ωB97M-V//ωB97X-D3(BJ) gives the Cr(CO)3(OH2)⁻ + CO⁺ ion-pair channel of gas-phase Cr(CO)4(OH2) under electron impact (remark: not checked against measurements; a ground state's spin is unsure) a thermochemical reaction threshold ΔE(0 K) of 15.04 eV.